DFT results

| Compound | Symmetry | System | Method | me* [m0] | lab value |
|---|---|---|---|---|---|
| rhombohedral Y2In5N7 | No. 166 | - | PBEsol | 0.12 | - |
| Mg5SeTe4 | R3m | - | PBEsol | 0.20 | - |
| magnesium metasilicate ilmenite | - | -3% biaxial strain in the (0001) plane | PBE | 0.41 | - |
| trigonal ordered Al0.25Ga0.75N | No. 156 | -2.25% uniaxial strain along [11-20], other dimensions held | r2SCAN | 0.23 | - |
| rhombohedral KH3F4 | No. 167 | - | PBE+D4 | 0.61 | - |
| hexagonal MgLa2P2Te | No. 187 | - | optB88-vdW | 0.78 | - |
| cubic ordered Ba0.5Ca0.5TiO3 | No. 225 | - | BLYP | 0.56 | - |
| orthorhombic SnCaHf2O6 | No. 38 | - | r2SCAN | 0.85 | - |
| Sn2GeSe6 | - | 2D form | PBEsol | 0.29 | - |
| monoclinic MgSc6HfO12 | No. 5 | -1.5% biaxial strain in the (001) plane, other dimensions held | PW91 | 0.70 | - |
| tetragonal barium titanate | No. 99 | at 2.5 GPa | MS2 | 0.66 | BaTiO3 (P4mm) at ambient pressure: electron mass 6.5 m_e |
| hexagonal ordered W0.5Mo0.5SSe | No. 187 | - | LDA | 0.49 | - |